Simulation summary

Q: What does HSE06 (on a learned potential's structures, which DFT didn't relax again where its forces were small, with any size correction from that potential's own relaxations, and in HSE06's lattice) give for bismuth chromite (BiCrO3) (Pnma) (remark: here with no correction for the supercell's size)?
A: The migration barrier for O by vacancies along the easiest path, by HSE06 is 0.70 eV.